Simulation summary

Within r2SCAN, Ba2YO4 (I4/mmm) is found to have a theoretical Eg of 0.0 eV.
Within r2SCAN, Lu2Fe2Cl (P63/mmc) is found to have a ΔEf of -0.6 eV atom⁻¹.
Within r2SCAN, the (1 0 2) face of ZnIn2SnP4 (I-42m) is found to have an IP of 5.4 eV.
Mg2Sc3CrS8 (R-3m) was studied in r2SCAN, where its average volume per atom equals 21 Å³ per atom.
CaCoN (P4_2/mmc) was studied in r2SCAN, where its ΔEf equals -0.7 eV atom⁻¹.
K6MgCl8 (Fm-3m) was studied in diffusion Monte Carlo on cohesion (with LDA's fixed nodes, against r²SCAN), where its DMC correction to the cohesive energy equals 0.07 eV atom⁻¹.
Cu4GaSn (Cmcm) was studied in r2SCAN, where its ρ_calc equals 8.61 g/cm3, its energy relative to the most stable decomposition products equals 27 meV atom⁻¹, its cohesive energy per atom equals 3.66 eV atom⁻¹ and its DOS at EF equals 0.29 per eV per atom.
The (1 0 3) face of ScIr2Si2 (I4/mmm) was studied in r2SCAN, where its workfunction equals 4.7 eV.